Computed values

- ordered AlP0.8Sb0.2 (I-4): r2SCAN average volume per atom 22.0 Å^3/atom